{"formula": "NbTi3O8", "sg": "Pmm2", "case": "neutral Ti vacancy (site 3 of 3), 24-atom cell", "xc": "r²SCAN", "mean outward relaxation of the nearest neighbours around the defect [angstrom]": 0.181, "displacement d_max of the most displaced host atom [angstrom]": 0.372}
{"formula": "wolframite-type zinc tungstate", "case": "vanadium substitutional on zinc, 1 of 4 replaced", "xc": "PBEsol", "net magnetic moment of the simulation cell (spin only) [Bohr magnetons]": 3, "highest spin moment of any atom [Bohr magnetons]": 2.067}
{"formula": "NiAs-type barium oxide", "sg": "No. 194", "case": "(10-10) surface plane, slab thickness = 16.2 Å", "experimental value": "BaO (Fm-3m): ionisation energy = 5 eV (photoemission threshold)", "xc": "HISS", "E_vac − E_VBM [eV]": 2.75}
{"formula": "ScHfPd6", "sg": "No. 123", "case": "gold substitutional on palladium (Au_Pd) (next to 4 Hf and 8 Pd), 1 of 24 replaced", "xc": "LDA", "remark": "doubtful: the average over energy may be far from the value at the Fermi level itself, and can even change the other way", "mean density of states in a window of roughly ±0.4 eV centred on EF [states/eV per atom]": 0.210}
{"formula": "IrRh2Al8", "sg": "No. 1", "case": "neutral rhodium-on-aluminum antisite (Rh_Al) (site 8 of 8), calculated in a cell of 33 atoms", "xc": "HSE06", "mean density of states in a window of roughly ±0.4 eV centred on EF [states/eV per atom]": 0.277}
{"formula": "bct silicon", "sg": "No. 139", "experimental value": "Si (diamond, Fd-3m): band gap = 1.14 eV", "xc": "LDA", "remark": "doubtful: the gap is so narrow that the bands may be crossed or inverted", "computed band gap [eV]": 0.11}
{"formula": "Hf6MoAl", "sg": "No. 139", "case": "(100) surface plane, slab thickness = 9.0 Å", "xc": "r²SCAN", "average nearest-neighbor distance ⟨dNN⟩ [angstrom]": 2.834, "distance between the top and bottom atomic planes of the slab [angstrom]": 7.003, "shortest interatomic distance [angstrom]": 2.695}
{"formula": "Ga3AlN4", "sg": "No. 8", "xc": "PET-OMat-S (machine-learned potential)", "formation energy from the elements [eV/atom]": -0.75}
{"formula": "ScAg2GaS4", "sg": "No. 82", "case": "zinc substitutional on gallium (Zn_Ga), 1 of 5 replaced", "xc": "r2SCAN+rVV10", "substitution energy E_sub [eV]": 1.25}
{"formula": "Na3Ba3As2Bi", "case": "thin film exposing the (10-10) face, thickness: approx. 7 Å, indexing: ordered cell, substitution: Ca for outermost Ba", "xc": "HSE06", "E_vac − E_VBM [eV]": 3.19}
{"formula": "Ba3Ti2MoO9", "sg": "No. 164", "case": "neutral missing oxygen atom (v_O) (next to 2 Ti), calculated in a cell of 30 atoms", "xc": "PBEsol", "mean density of states in a window of roughly ±0.4 eV centred on EF [states/eV per atom]": 0.348}
{"formula": "Pd12Au3Sb", "sg": "No. 123", "case": "neutral antimony-on-palladium antisite (Sb_Pd) (site 1 of 5), calculated in a cell of 32 atoms", "xc": "r²SCAN", "mean outward relaxation of the nearest neighbours around the defect [angstrom]": -0.002, "displacement d_max of the most displaced host atom [angstrom]": 0.026}
{"formula": "V2Mo3Cr4", "sg": "No. 164", "case": "(10-10) surface plane, slab thickness = 14.5 Å", "xc": "HSE06", "mean density of states in a window of roughly ±0.2 eV centred on EF [states/eV per atom]": 0.434}
{"formula": "Ag2HgGeSe3Te", "sg": "No. 8", "case": "(010) surface plane, slab thickness = 4.2 Å", "xc": "PBEsol", "E_vac − E_VBM [eV]": 5.63}
{"formula": "SrCuNiF6", "sg": "No. 5", "xc": "LC-ωPBE", "remark": "doubtful", "computed widest gap in the density of states around EF [eV]": 9.780}
{"formula": "MgZnGa", "sg": "No. 12", "case": "(010) surface plane, slab thickness = 8.5 Å", "xc": "LDA", "remark": "doubtful", "mean density of states in a window of roughly ±0.2 eV centred on EF [states/eV per atom]": 0.431}
{"formula": "Sb6SSe3Te5", "sg": "Cm", "case": "sheet, 1 layer", "xc": "r2SCAN+D4", "remark": "doubtful", "E_vac − E_VBM [eV]": 5.25}
{"formula": "ZrTi3Sb2P2", "sg": "No. 156", "case": "neutral missing phosphorus atom (v_P) (next to 6 Ti), 32-atom cell, chemical potentials of the pure elements", "xc": "optB88-vdW", "remark": "doubtful: it includes the strain energy of another functional's geometry", "E_f [eV]": 4.64}
{"formula": "Au2Ag5Zn4", "sg": "No. 12", "case": "gallium substitutional on zinc (Ga_Zn) (next to 7 Ag, 2 Au and 3 Zn), 1 of 12 replaced", "xc": "r²SCAN", "cell length a [angstrom]": 9.084, "length of lattice vector b [angstrom]": 4.093, "c lattice constant [angstrom]": 9.764, "mean dopant-site bond length (CN = 12) [angstrom]": 2.845, "per-atom volume change ΔV/V0 [%]": 0.347}
{"formula": "Cs2AgCuBrCl5", "sg": "No. 42", "xc": "PBEsol", "cell volume per atom [Å^3/atom]": 26.9}
{"formula": "ditantalum silicide", "sg": "No. 140", "case": "hafnium substitutional on tantalum (Hf_Ta), 1 of 16 replaced", "xc": "HSE12s", "mean density of states in a window of roughly ±0.4 eV centred on EF [states/eV per atom]": 0.436}
{"formula": "CaPb", "sg": "No. 123", "case": "(110) surface plane, slab thickness = 12.6 Å", "xc": "PBEsol", "vacuum work function [eV]": 3.27}
{"formula": "Cr2Pd3Pt5", "sg": "No. 6", "xc": "HSE06", "remark": "not the ground state; doubtful: the cell isn't fully relaxed", "formation energy from the elements [eV/atom]": -0.23}
{"formula": "SnSe", "sg": "I4/mmm", "case": "S substituting for Se, 1 in 18", "xc": "HSE06", "substitution energy E_sub [eV]": 0.08}